Simulation summary

Compound	Space group	Case	Theory	Remark	Result
α-cristobalite SiO2(101) with 4.9 single silanols per nm²	-	band of the Si-O stretch of OH bonded to Si (mixed with the bend of OH bonded to Si; motion of the slab's own bonds; 6 modes per cell) at the reacting site before the step O-H* + Mo(NtBu)2(NMe2)2 → O-Mo(NtBu)2(NMe2)* + HNMe2, 1.6 nm² cell	DFT (PBEsol)	such values missed their lab check in r2SCAN+rVV10	harmonic wavenumber (intensity-weighted mean) 906 cm-1
clean Ir(111) surface	-	band of the bend of CH bonded to two C, Ir and Ru (mixed with the C-C stretch of CH bonded to two C and Ru; wag of CH2 bonded to C and Ir; the highest in wavenumber of 3 such; one mode per cell) at the reacting site after the step Ru(EtCp)2 → C14H17Ru* + H* (Ru(EtCp)2 dissociates at a C-H bond of an ethyl's CH3), cell area 1.0 nm²	DFT (PBEsol)	such values missed their lab check in r2SCAN+rVV10; the product may have lower forms	harmonic wavenumber 1121 cm-1
a-InGaZnO4 (6.9 OH/nm²)	-	band of the O-H stretch of weakly hydrogen-bonded OH bonded to Ga (one mode per cell) at the reacting site before the step O-H* + HfCl4 → O-HfCl3* + HCl, cell area 1.2 nm²	r2SCAN+rVV10	such values missed their lab check in r2SCAN+rVV10; one small patch, and a learned potential made the glass	harmonic wavenumber 3688 cm-1; harmonic wavenumber with D in place of H 2685 cm-1
bare Si(100), with buckled dimers (p(2×2))	-	band of the rock of CH3 bonded to N (mixed with the antisymmetric N-C stretch of CH3 bonded to N; the 3rd highest in wavenumber of 3 such; 2 modes per cell) at the reacting site after the step HfCp(NMe2)3 → Hf(C5H5)(NMe2)2* + NMe2*, 1.2 nm² cell	DFT (PBEsol)	the product may have lower forms	harmonic wavenumber (intensity-weighted mean) 1027 cm-1
HfO2	Pca21	C on O's site next to Mg on Hf's site, charge +4, at a 4-fold site of O, C1 symmetry, local vibrational mode: the highest of 4, mainly a stretch of O-C	HSE06 at r2SCAN's lattice	its lab check passed, but had no case like this	harmonic wavenumber 1538 cm-1
β-Si3N4(0001) with 6.0 NH2/nm² and 6.0 NH/nm²	-	band of the Si-N stretch of NH2 bonded to Si (2 modes per cell) at the reacting site after the step N-H* + Si(nPr)Cl3 → N-Si(nPr)Cl2* + HCl, cell area 1.5 nm²	rev-vdW-DF2	such values missed their lab check in r2SCAN+rVV10; the product may have lower forms	harmonic wavenumber (intensity-weighted mean) 816 cm-1
hydroxyl-terminated α-Al2O3(0001) (15.3 μ-OH/nm²)	-	band of the bend of OH bonded to two Al (mixed with the bend of OH bonded to two Al and Hf; the lower in wavenumber of 2 such; one mode per cell) at the reacting site after the step O-H* + HfBr4 → O-HfBr3* + HBr, cell area 1.4 nm²	rev-vdW-DF2	such values missed their lab check in r2SCAN+rVV10; the product may have lower forms	harmonic wavenumber 834 cm-1
HfZrO4	Pc, #7	pair made of a substitutional Ga impurity at the Hf site and a substitutional Si impurity at the Hf site, polar orthorhombic phase, Hf and Zr in alternate (001) planes, charge -1, C1 symmetry, local vibrational mode: the highest of 3, mainly a stretch of O-Si	DFT (r2SCAN)	its lab check passed, but had no case like this	harmonic wavenumber 906 cm-1; harmonic wavenumber (³⁰Si in place of ²⁸Si at the defect's Si) 896 cm-1; harmonic wavenumber (¹⁸O in place of ¹⁶O at an O 1.64 Å from the defect's Si) 891 cm-1